{"formula": "TiCuAg2", "sg": "Pmmn", "case": "(010) surface", "xc": "r²SCAN", "work function Φ [eV]": 4.32}
{"formula": "tetragonal Hg5In2S8", "sg": "I-4m2, No. 119", "xc": "r²SCAN+rVV10", "calculated direct band gap [eV]": 0.78}